First-principles data

1. Ga5Al3N7As [P3m1]: MACE-MPA-0 (machine-learned potential) formation energy per atom -0.7 eV per atom
2. Zn2Hf2BiSb [Imma, no. 74]: DFT-HSE06 formation energy per atom -0.3 eV per atom